Simulation summary

Er2FeGa8 (P4/mmm, tetragonal)
functional: r²SCAN
density: 8.13 g/cm³
energy above competing phases: 10 meV/atom
states at Fermi level: 0.32 per eV per atom